Calculated properties

- MoSeTe in P63mc, sheet, 1 layer: LDA (remark: doubtful) average electron effective mass 0.64 m_0
- Ti3In2Se6 in No. 12, (010) surface plane, 16.0 Å thick layer: r²SCAN density of states within about 0.2 eV of the Fermi energy 0.527 states/eV per atom